* zinc-blende GeSi (space group F-43m), I on Ge's site: HSE06 (remark: a charge may not be stable) lowest charge state that is stable -1 e
* SbO(OH)⁻ + O dissociation channel of electron attachment to an isolated SbO2(OH) molecule: ωB97M-V//ωB97X-D3(BJ) (remark: not checked against measurements) 0 K thermochemical threshold energy 0.72 eV
* monoclinic HfO2, H_i-O_i associate, charge +1, at a 3-fold site of O, C1 symmetry, local vibrational mode: the 3rd highest of 4, mainly a stretch of O-O: r2SCAN (remark: its lab check passed, but had no case like this) harmonic ¹⁶O → ¹⁸O isotope shift for the defect O atom -24.8 1/cm, isotopic shift in harmonic frequency on substituting ¹⁸O for ¹⁶O at a site 1.49 Å from the defect's O -24.4 1/cm
* Ge-substituted Pca2₁ ZrO2, 6.25% of cation sites, epitaxial constraint: polar phase (111), biaxial strain -1%, orientation of lowest energy for this phase, 1 SQS, Zr30Ge2O64: LDA (remark: not checked against measurements) minimum pseudocubic lattice parameter 4.977 Å, intermediate edge length of the pseudocubic cell 4.991 Å, maximum pseudocubic lattice parameter 5.215 Å